Measurements on CaS (Fm-3m) at ambient pressure find a band gap of 4.4 eV (indirect). Calculations on rock-salt CaS (at a pressure of 3 GPa) with DFT (PBEsol) yield a calculated band-gap energy of 2.04 eV. With TPSS, we obtain for delafossite AlCuO₂ (No. 166) (uniaxially strained by +1.5% along [112̄0]) a calculated band-gap energy of 1.96 eV.